Calculated properties

compound & theory & separation work [J/m^2] & d$_{min}$ (film–substrate) [Å] & work function of MoP minus that of CrB [eV] \\
\hline
P-6m2 MoP(10-10) on Cmcm CrB(010) & r2SCAN+rVV10 & 4.04 & 2.19 & 1.17 \\